Calculated properties

With HISS, we obtain for interstitial O atom in the vicinity of the a-Al₂O₃/a-SiO₂ interface (0.7 Å into the amorphous SiO2 from interface 2, bonded to 1 Al + 1 Si at charge +1, bonded to 1 Al + 1 Si at charge -2, Fermi level at the VBM of amorphous Al2O3, against O2 molecules) (remark: one site in one model; the defect moves or rebonds away from this site; its depth differs with its charge; not checked against measurements) a formation energy for a defect charge of -1 of 3.87 eV and a formation energy for a defect charge of -2 of 6.54 eV.
Calculations on interstitial H atom in the vicinity of the a-La₂O₃/a-HfO₂ interface (2.6 Å deep in amorphous HfO₂ measured from interface 1, site bonded to 1 O for charge +1 and to 1 Hf + 2 La for charge -1, Fermi level at the VBM of amorphous La₂O₃, H₂ molecules as reservoir) with hybrid DFT (HSE06) (remark: one site in one model; the H stays a proton, with its electrons on the stack's own atoms; a charge may be bound only by the small cell; not checked against measurements) yield a formation energy for a defect charge of 0 of 1.71 eV.
With r2SCAN+rVV10//rev-vdW-DF2, we obtain for SiHCl₂/CH₃-covered tetragonal WSi₂(112) (Si-terminated, 4.8 CH₃/nm²) (supercell area of 1.24 nm²) (remark: the same calculation in rev-vdW-DF2 missed its lab check on clean surfaces; the surface itself rearranges; the layer rearranges into a higher form than its reference, and a lower one may exist) a formation energy w.r.t. HCl(g) + SiH₄(g) + H₂(g) of -1.90 eV.
Calculations on a near-interfacial C_i defect in the Al₂O₃-on-4H-SiC(0001) structure (1.1 Å into the amorphous Al2O3 from interface 1, the Si face, (0001), of 4H-SiC against Al2O3, bonded to 1 Al + 2 O at charge +2, bonded to 3 Al + 1 O at charge -2, Fermi level at the VBM of 4H-SiC, against graphite) with HISS (remark: one site in one model; includes a wider rearrangement of the stack; not checked against measurements) yield a formation energy for a defect charge of +1 of 2.49 eV and a formation energy for a defect charge of 0 of 4.23 eV.
Calculations on atomic H adsorbed on Al-terminated γ-TiAl(110) precovered with 10.2 CH3 per nm² (1.37 nm² cell) with optB88-vdW//rev-vdW-DF2 (remark: the same calculation in rev-vdW-DF2 missed its lab check on clean surfaces; the surface itself rearranges; the layer rearranges into a lower form than its reference; may include a further rebuilding of the surface) yield a formation energy relative to H₂(g) of -0.77 eV and a change in adsorption energy relative to the clean surface (positive = weaker binding) of -0.23 eV.
Calculations on the cyclic adsorbate cyclo[C(CH₃)(O)CHCCHCH] on a Rh(100) slab with rev-vdW-DF2 (remark: this method missed its lab check) yield a formation energy w.r.t. CH₄(g) + H₂O(g) + H₂(g) of 5.52 eV.
With r2SCAN+rVV10//rev-vdW-DF2, we obtain for CH₃O on Ru(101̄5) in the presence of preadsorbed acac (1.8 ligands/nm²) (1.69 nm² cell, acac: acetylacetonate) (remark: the same calculation in rev-vdW-DF2 missed its lab check on clean surfaces) a formation energy w.r.t. CH₄(g) + H₂O(g) + H₂(g) of -0.34 eV.
With optB88-vdW//rev-vdW-DF2, we obtain for O* on Ir(211) with 5.5 pre-adsorbed O* per nm² (supercell area of 1.82 nm²) (remark: the same calculation in rev-vdW-DF2 missed its lab check on clean surfaces; the search may have missed a lower arrangement of the layer) a formation energy relative to H₂O(g) and H₂(g) of 0.79 eV.
Calculations on F on O's site in amorphous Ga-Zn oxide (Ga:Zn = 5:1) (at an O site originally bonded to Ga at 1.79 Å, Ga at 1.88 Å, Ga at 1.91 Å, Fermi level at the conduction band minimum, against ½F2 and ½O2) with HISS (remark: a learned potential made the glass; not checked against measurements; one site in one model; it settled at another place or with other bonds) yield an energy of formation for charge state +1 of 0.86 eV.
Calculations on Hf/N-terminated HfN(100) with adsorbed Hf(NH₃)Cl with RPBE//rev-vdW-DF2 (remark: the same calculation in rev-vdW-DF2 missed its lab check) yield a ΔEf [Hf(s), HCl(g), NH₃(g), H₂(g) reference] of -1.16 eV.
With DFT (r2SCAN), we obtain for Al₂O₃/In₀.₅Ga₀.₅As(110) interface with a nearby arsenic vacancy (0.6 Å into the In0.5Ga0.5As from interface 1, the upper (110) face of In0.5Ga0.5As against Al2O3, at a site bonded to 1 Al + 2 Ga + 1 In, Fermi level at the VBM of In0.5Ga0.5As, against grey As) (remark: one site in one model; not checked against measurements) a formation energy for a defect charge of +3 of 1.84 eV, a formation energy for a defect charge of +2 of 1.50 eV, a formation energy for a defect charge of +1 of 0.86 eV and a formation energy for a defect charge of 0 of 1.11 eV.
With RPBE//rev-vdW-DF2, we obtain for Ni(EtCp) adsorbed on Ni/Si-terminated NiSi(111) precovered with 1.3 (EtCp) per nm² (supercell area of 1.54 nm²) (remark: the same calculation in rev-vdW-DF2 missed its lab check on clean surfaces) an E_form (ref. Ni(s), CH₄(g), H₂(g)) of 7.48 eV.